Simulation summary

rev-vdW-DF2 predicts that the reaction Si2H6* → SiH3SiH2* + H* on Ni/Si-terminated NiSi(111) precovered with 8.6 CO per nm² (1.16 nm² cell) (remark: this method missed its lab check on clean surfaces' barriers; the surface itself rearranges; the layer rearranges into a higher form than its reference, and a lower one may exist; it binds differently on the clean surface; the clean surface's value is doubtful) has an energy of the transition state less that on the clean surface, both relative to the gas of 1.31 eV.
rev-vdW-DF2 gives the reaction AlH3(N(CH3)3)* → AlH3* + N(CH3)3* on Ru(0001) precovered with 9.8 O per nm² (1.02 nm² cell) (remark: this method missed its lab check on clean surfaces' barriers; the barrier may be too high, as the path starts above the reactants' lowest state) an energy of the transition state less that on the clean surface, both relative to the gas of 0.75 eV.